* gaseous PtCl2, name: platinum dichloride: ωB97X-D3(BJ) ω_harm (mode 1 of 4, numbered by increasing wavenumber) 75 cm⁻¹, ω_harm (mode 2 of 4, numbered by increasing wavenumber) 75 cm⁻¹, ω_harm (mode 3 of 4, numbered by increasing wavenumber) 412 cm⁻¹, ω_harm (mode 4 of 4, numbered by increasing wavenumber) 437 cm⁻¹